BaPt3Zn2 [P6/mmm], (11-21) surface / r2SCAN+rVV10 / work function: 3.8 eV
ScTi₄C₄O [P4/nmm, no. 129], (001)-oriented surface / r²SCAN / work function: 1.3 eV
Ni4Be3Si2 [R-3m], (0001) surface, no spin / GGA-PBEsol / work function: 4.9 eV
Mn4CuGa2 [I4/mmm], (107) surface / r²SCAN / work function: 4.4 eV
Sc₂NiIn [Fm3̄m, no. 225], (110)-oriented surface, spin-restricted / GGA-PBEsol / work function: 3.8 eV
TiBeB [P6₃/mmc, no. 194], (101̄3)-oriented surface / r²SCAN / work function: 3.9 eV
Pt₂Ga [Fm3̄m, no. 225], (210)-oriented surface / r²SCAN / work function: 5.0 eV
ordered MnGe₀.₅Si₀.₅ [P2₁, no. 4], (102̄)-oriented surface / r²SCAN / work function: 4.4 eV
Hf₂IrAl₃ [P6₃/mmc, no. 194], (213̄0)-oriented surface / GGA-PBEsol / work function: 4.0 eV
K₂BiIrO₆ [Fm3̄m, no. 225], (210)-oriented surface / r²SCAN / work function: 5.0 eV
Zr₂NbAl [Cmcm, no. 63], (010)-oriented surface / r²SCAN / work function: 4.5 eV
TiMo₂ [P3̄m1, no. 164], (112̄0)-oriented surface / r²SCAN / work function: 4.5 eV